First-principles data

formula  space group  functional  remark  highest-frequency Γ mode without LO–TO splitting [cm^-1]
La9Rh2Sn3  P-3m1  PET-OMat-S (machine-learned potential)  without LO-TO splitting  180